DFT results

According to r2SCAN+rVV10, GeSe3S (space group Pna21) has a magnetic moment of 0.0 μB per atom.

At the r2SCAN level, the (20-1) surface of BeV2O6 (space group C2) shows a surface energy of 0.4 J/m².